Calculated properties

amorphous 76.5SiO2-16B2O3-7.4Li2O (mol%) by r²SCAN+rVV10 (remark: a learned potential made the glass) => ⟨Z*⟩ of B 2.27 e, ⟨Z*⟩ of Li 1.06 e, ⟨Z*⟩ of O -1.61 e, ⟨Z*⟩ of Si 3.23 e
amorphous 78SiO2-16.5Na2O-5.5P2O5 (mol%) by r²SCAN+rVV10 (remark: a learned potential made the glass; this method failed its lab check; its conductivities tend to be low) => harmonic (Allen-Feldman) thermal conductivity at 100 K 0.415 W/(m K), harmonic (Allen-Feldman) thermal conductivity at 150 K 0.555 W/(m K), harmonic (Allen-Feldman) thermal conductivity at 200 K 0.648 W/(m K), harmonic (Allen-Feldman) thermal conductivity at 250 K 0.715 W/(m K), harmonic (Allen-Feldman) thermal conductivity at 400 K 0.836 W/(m K), harmonic (Allen-Feldman) thermal conductivity at 500 K 0.880 W/(m K)